Computed values

Within DFT (r2SCAN), hexagonal Nd₅Ru₁₉P₁₂ (neodymium ruthenium phosphide) in P6̄2m, no. 189 is found to have a Nd 5d projected DOS at the Fermi level (states/eV per Nd atom) of 0.38, a Ru 4d projected DOS at the Fermi level (states/eV per Ru atom) of 0.60 and a P 3p projected DOS at the Fermi level (states/eV per P atom) of 0.13.

Sr3CoFe2O9 in C2/m was studied in r²SCAN+U, where its Sr 4d projected DOS at the Fermi level (states/eV per Sr atom) equals 0.001, its Co 3d projected DOS at the Fermi level (states/eV per Co atom) equals 0.053, its Fe 3d projected DOS at the Fermi level (states/eV per Fe atom) equals 0.092 and its O 2p projected DOS at the Fermi level (states/eV per O atom) equals 0.095.